Computed values

[DFT-r2SCAN] As₂CsKO₄ (C2, No. 5): lowest optical-branch frequency at the BZ center (negative for an imaginary mode) = -55.05 cm⁻¹, ⟨ε∞⟩ = 3.117, direction-averaged n(0) = 1.766